Computed values

At the HSE level, tetragonal (P42/nmc) ZrO2 with Y on 6.25% of the cation sites, Ge on 3.12% of the cation sites and compensating vacancies on 1.56% of the O sites (stress-free, one quasi-random Zr29Y2GeO63 cell) (remark: not checked against measurements) shows a shortest edge of the pseudocubic cell of 5.093 Å, a middle edge of the pseudocubic cell of 5.093 Å and a longest edge of the pseudocubic cell of 5.168 Å.